First-principles data

[PBEsol] GeHfIn2O7 in Cm, -3% isotropic strain within the (001) plane: volume = 13.6 Å³/atom